When the etch step (*O)3Si(OH) + HF(g) + H2O(g) → (*O)2SiF(OH) + *OH + H2O(g) (HF breaking the Si-O back bond, with H2O as the proton's relay) on amorphous SiO2 with 1.4 × 10¹⁴ free OH groups/cm² (Si site with initial Si-O bond lengths of 1.62, 1.63, 1.65 and 1.66 Å, cleavage of the 1.66 Å bond, 1.45 nm² surface cell) is calculated with rev-vdW-DF2//r2SCAN+rVV10 (remark: not checked against measurements; one patch of a glass that a learned potential made; one site of one small amorphous model; the surface is metastable, as it has a lower form), the pre-reaction coadsorption energy of the two molecules (negative values indicate binding) is -1.24 eV.